We ran HSEsol on monoclinic HgMg2SSe3Zn (Cm) and found that its energy of mixing from Mg2HgZnSe4 and Mg2HgZnS4 in the I-42m structure is 3.212 meV/atom.